Computed values

formula & space group & system & method & remark & result \\
\hline
cubic ceric oxide & Fm$\bar{3}$m & (111) cleavage, C1 (fluorite) crystal structure & r²SCAN & this method missed its lab check; leaves out plastic flow and lattice trapping & critical mode-I stress intensity factor from the Griffith criterion 0.61 MPa m^0.5 \\
tetragonal diplatinum silicide & I4/mmm & (101) cleavage & r²SCAN & this method missed its lab check; leaves out plastic flow and lattice trapping & lowest mode-I Griffith critical stress intensity K$_G$ among all crack-front directions 0.74 MPa m^0.5; highest mode-I Griffith critical stress intensity K$_G$ among all crack-front directions 0.81 MPa m^0.5 \\
monoclinic hafnium(IV) oxide & P2$_1$/c & (001) cleavage, baddeleyite form, cell edges a, b, c in order of increasing length, 100° between a and c & r²SCAN & this method missed its lab check; leaves out plastic flow and lattice trapping & lowest mode-I Griffith critical stress intensity K$_G$ among all crack-front directions 0.92 MPa m^0.5; highest mode-I Griffith critical stress intensity K$_G$ among all crack-front directions 0.93 MPa m^0.5 \\
cubic ruthenium monosilicide & Pm$\bar{3}$m & (100) cleavage & r²SCAN & this method missed its lab check; r2SCAN probably overstates the clean faces' magnetism; leaves out plastic flow and lattice trapping & lowest mode-I Griffith critical stress intensity K$_G$ among all crack-front directions 1.13 MPa m^0.5; highest mode-I Griffith critical stress intensity K$_G$ among all crack-front directions 1.15 MPa m^0.5 \\
Zn & P63/mmc & cleavage on the (0001) plane & r²SCAN & this method missed its lab check; leaves out plastic flow and lattice trapping & critical mode-I stress intensity factor from the Griffith criterion 0.223 MPa m^0.5 \\
cubic molybdenum & Im$\bar{3}$m & (310) cleavage & r²SCAN & this method missed its lab check; r2SCAN probably overstates the clean faces' magnetism; leaves out plastic flow and lattice trapping & lowest mode-I Griffith critical stress intensity K$_G$ among all crack-front directions 1.54 MPa m^0.5; highest mode-I Griffith critical stress intensity K$_G$ among all crack-front directions 1.57 MPa m^0.5 \\
cubic elemental silicon & Fd$\bar{3}$m & (111) cleavage & r²SCAN & this method missed its lab check; leaves out plastic flow and lattice trapping & critical mode-I stress intensity factor from the Griffith criterion 0.73 MPa m^0.5 \\
TaN & P-6m2 & cleavage on the (10-10) plane, WC-type structure & r²SCAN & this method missed its lab check; leaves out plastic flow and lattice trapping & lowest mode-I Griffith critical stress intensity K$_G$ among all crack-front directions 1.60 MPa m^0.5; highest mode-I Griffith critical stress intensity K$_G$ among all crack-front directions 1.65 MPa m^0.5 \\
cubic platinum & Fm$\bar{3}$m & (100) cleavage & r²SCAN & this method missed its lab check; a lower, probably false magnetic state was set aside; leaves out plastic flow and lattice trapping & critical mode-I stress intensity factor from the Griffith criterion 0.82 MPa m^0.5 \\
orthorhombic titanium disilicide & Fddd & (110) cleavage, C54-type cell with b the shortest axis and c the longest & r²SCAN & this method missed its lab check; r2SCAN probably overstates the clean faces' magnetism; leaves out plastic flow and lattice trapping & lowest mode-I Griffith critical stress intensity K$_G$ among all crack-front directions 1.05 MPa m^0.5; highest mode-I Griffith critical stress intensity K$_G$ among all crack-front directions 1.08 MPa m^0.5 \\
hexagonal gallium mononitride & P6$_3$mc & (10$\bar{1}$0) cleavage, wurtzite & r²SCAN & this method missed its lab check; leaves out plastic flow and lattice trapping & lowest mode-I Griffith critical stress intensity K$_G$ among all crack-front directions 1.06 MPa m^0.5; highest mode-I Griffith critical stress intensity K$_G$ among all crack-front directions 1.07 MPa m^0.5 \\
cubic calcium difluoride & Fm$\bar{3}$m & (211) cleavage, C1 (fluorite) crystal structure & r²SCAN & this method missed its lab check; may depend on the slab's thickness; leaves out plastic flow and lattice trapping & lowest mode-I Griffith critical stress intensity K$_G$ among all crack-front directions 0.418 MPa m^0.5; highest mode-I Griffith critical stress intensity K$_G$ among all crack-front directions 0.426 MPa m^0.5 \\
cubic gold dialuminide & Fm$\bar{3}$m & (110) cleavage, C1 (fluorite) crystal structure & r²SCAN & this method missed its lab check; leaves out plastic flow and lattice trapping & lowest mode-I Griffith critical stress intensity K$_G$ among all crack-front directions 0.56 MPa m^0.5; highest mode-I Griffith critical stress intensity K$_G$ among all crack-front directions 0.60 MPa m^0.5 \\
NaCl & Fm-3m & cleavage on the (110) plane & r²SCAN & this method missed its lab check; leaves out plastic flow and lattice trapping & lowest mode-I Griffith critical stress intensity K$_G$ among all crack-front directions 0.169 MPa m^0.5; highest mode-I Griffith critical stress intensity K$_G$ among all crack-front directions 0.178 MPa m^0.5 \\
trigonal Pd$_2$Al$_3$ & P$\bar{3}$m1 & (0001) cleavage, D513 structure & r²SCAN & this method missed its lab check; leaves out plastic flow and lattice trapping & critical mode-I stress intensity factor from the Griffith criterion 0.85 MPa m^0.5 \\
TiN & Fm-3m & cleavage on the (210) plane & r²SCAN & this method missed its lab check; r2SCAN probably overstates the clean faces' magnetism; leaves out plastic flow and lattice trapping & lowest mode-I Griffith critical stress intensity K$_G$ among all crack-front directions 1.54 MPa m^0.5; highest mode-I Griffith critical stress intensity K$_G$ among all crack-front directions 1.57 MPa m^0.5 \\
cubic magnesium monoxide & Fm$\bar{3}$m & (110) cleavage & r²SCAN & this method missed its lab check; leaves out plastic flow and lattice trapping & lowest mode-I Griffith critical stress intensity K$_G$ among all crack-front directions 1.10 MPa m^0.5; highest mode-I Griffith critical stress intensity K$_G$ among all crack-front directions 1.15 MPa m^0.5 \\
cubic rhodium aluminide & Pm$\bar{3}$m & (111) cleavage & r²SCAN & this method missed its lab check; leaves out plastic flow and lattice trapping & critical mode-I stress intensity factor from the Griffith criterion 1.25 MPa m^0.5 \\
Ru & Fm-3m & cleavage on the (100) plane & r²SCAN & this method missed its lab check; r2SCAN probably overstates the clean faces' magnetism; leaves out plastic flow and lattice trapping & lowest mode-I Griffith critical stress intensity K$_G$ among all crack-front directions 1.77 MPa m^0.5; highest mode-I Griffith critical stress intensity K$_G$ among all crack-front directions 1.81 MPa m^0.5 \\
tetragonal magnesium difluoride & P4$_2$/mnm & (110) cleavage, rutile prototype, Strukturbericht C4 & r²SCAN & this method missed its lab check; leaves out plastic flow and lattice trapping & lowest mode-I Griffith critical stress intensity K$_G$ among all crack-front directions 0.464 MPa m^0.5; highest mode-I Griffith critical stress intensity K$_G$ among all crack-front directions 0.543 MPa m^0.5 \\